Rh3In2Ga (space group Cmmm) / r2SCAN (remark: metallic, and in good metals electrons carry most of the heat) / Pugh's ratio B/G: 2.76 / longitudinal sound velocity: 4.97 km s⁻¹ / shear wave velocity: 2.46 km s⁻¹ / Debye sound velocity v_D: 2.76 km s⁻¹ / θ_D: 329 K / minimal lattice thermal conductivity (k_min): 0.88 W/m·K
PdIrSe4 (space group P2/m) / r2SCAN+rVV10 (remark: metallic, and in good metals electrons carry most of the heat) / Pugh's ratio B/G: 2.17 / longitudinal sound velocity: 3.67 km s⁻¹ / shear wave velocity: 1.96 km s⁻¹ / Debye sound velocity v_D: 2.19 km s⁻¹ / θ_D: 240 K / minimal lattice thermal conductivity (k_min): 0.57 W/m·K
LaMgAuZn (space group F-43m) / r2SCAN (remark: metallic, and in good metals electrons carry most of the heat) / Pugh's ratio B/G: 3.96 / longitudinal sound velocity: 3.37 km s⁻¹ / shear wave velocity: 1.47 km s⁻¹ / Debye sound velocity v_D: 1.66 km s⁻¹ / θ_D: 175 K / minimal lattice thermal conductivity (k_min): 0.44 W/m·K
LaSc3 (space group P-6m2) / r2SCAN (remark: metallic, and in good metals electrons carry most of the heat) / Pugh's ratio B/G: 2.10 / longitudinal sound velocity: 4.20 km s⁻¹ / shear wave velocity: 2.27 km s⁻¹ / Debye sound velocity v_D: 2.53 km s⁻¹ / θ_D: 249 K / minimal lattice thermal conductivity (k_min): 0.53 W/m·K